{"formula": "In3Ga2As2Sb3", "sg": "R3m", "case": "(11-20) surface, 6.6 Å film", "xc": "r²SCAN", "VBM depth below vacuum [eV]": 4.9}
{"formula": "Zr2VSi2", "sg": "P4/mbm", "xc": "MACE-MPA-0 (machine-learned potential)", "V/N [Å³ per atom]": 17}
{"formula": "Sn3Ge2Si3", "sg": "Pmm2", "case": "neutral Cu interstitial, 32-atom cell", "xc": "HSE06", "theoretical ε(lowest unoccupied) − ε(highest occupied) [eV]": 0.000}
{"formula": "tetragonal Fe2Pt(001)", "sg": "I4_1/amd, No. 141", "case": "5.6 Å thick film", "xc": "EV93", "workfunction [eV]": 4.2}
{"formula": "trigonal YScPd", "sg": "P31m, No. 157", "case": "v_Sc^0, supercell of 27 atoms", "xc": "PBEsol", "mean density of states in a window of roughly ±0.4 eV centred on E_F [states/eV per atom]": 1.086}
{"formula": "Bi5SbSe3Te6", "case": "neutral Se-on-Te antisite (site 4 of 6) in a sheet, 30-atom cell", "xc": "r²SCAN+rVV10", "remark": "doubtful", "E_vac − E_CBM [eV]": 4.8}
{"formula": "Zr2CoNi9", "sg": "P4/mmm", "case": "neutral Co vacancy, 48-atom cell", "xc": "BEEF-vdW", "mean density of states in a window of roughly ±0.4 eV centred on E_F [states/eV per atom]": 0.769, "spin polarisation near the Fermi level [%]": -53.81, "net spin magnetisation per cell [μ_B]": 13.75, "largest local magnetic moment (spin contribution) [μ_B]": 1.997}
{"formula": "Mg3Pd2Ag3", "sg": "P-62m", "case": "(10-10) surface, 12.6 Å film", "xc": "PBEsol", "workfunction [eV]": 4.0}
{"formula": "triclinic PtS4F", "sg": "P-1, No. 2", "case": "Cl_F, 1 out of 4", "xc": "HSE06+D3(BJ)", "theoretical widest DOS gap near the Fermi level E_F [eV]": 2.655, "theoretical ε(lowest unoccupied) − ε(highest occupied) [eV]": 2.655}
{"formula": "orthorhombic CaZrO3 (calcium zirconium oxide)", "sg": "Cmcm, No. 63", "case": "(010) facet, 20.7 Å thick film", "xc": "HSE06", "theoretical band-gap energy [eV]": 2.7}
{"formula": "ilmenite-type sodium manganese trichloride(10-11)", "case": "10.8 Å thick film", "xc": "LDA", "theoretical band-gap energy [eV]": 1.7}
{"formula": "orthorhombic BaAl4S7", "sg": "Pmn2_1, No. 31", "case": "As_S (site 3 of 4), 1 out of 14", "xc": "r²SCAN+rVV10", "net spin magnetisation per cell [μ_B]": 1, "largest local magnetic moment (spin contribution) [μ_B]": 0.382}
{"formula": "tetragonal Ta2WMo", "sg": "P4/mmm, No. 123", "xc": "EAM (force field)", "V/N [Å³ per atom]": 17}
{"formula": "CdHg2ZnS4", "sg": "I-42m", "xc": "Stillinger-Weber (force field)", "C44 [GPa]": 32.01, "Hill-averaged Poisson ratio": 0.324, "longitudinal wave speed c_L in a polycrystal [km/s]": 4.063, "aggregate shear-wave velocity V_S [km/s]": 2.075, "elastic-constant Debye temperature T_D [K]": 241.0}
{"formula": "delafossite LaCuO2", "sg": "R-3m", "case": "W substituting for Cu, 1 in 8", "xc": "r²SCAN", "unit-cell edge length a [angstrom]": 3.878, "cell length c [angstrom]": 16.83, "average bond length at the dopant site (2 nearest neighbors) [angstrom]": 1.841, "atomic volume change ΔΩ/Ω_0 [%]": 0.996}
{"formula": "Co2Zn2Ga", "sg": "P4/mbm", "case": "(100) surface, 8.8 Å film", "xc": "PBEsol", "surface energy per unit area [J/m²]": 2.0}